Simulation summary

CuIn5Te8 (space group P-4) was studied in r2SCAN+rVV10, where its atomic volume equals 33.9 Å3/atom.
Ruddlesden-Popper Ba₂O₄Sn (space group #139) was studied in r2SCAN meta-GGA, where its κ_lat along the a axis at 300 K from the phonon Boltzmann equation in r2SCAN equals 6.70 W/(m K), its lattice thermal cond. κ_latt ∥ b (T = 300 K, r2SCAN, Boltzmann eq.) equals 6.70 W/(m K), its lattice thermal conductivity along [001] at 300 K obtained by solving the BTE with r2SCAN force constants equals 5.01 W/(m K), its Λ50 at 300 K (phonon BTE, r2SCAN) equals 45.2 nm, its mean κ_lat at 300 K with no phonon–isotope scattering (r2SCAN phonon BTE) equals 6.17 W/(m K) and its Γ_4ph/Γ_total of heat-carrying phonons at 300 K (r2SCAN, BTE) equals 8.2 %.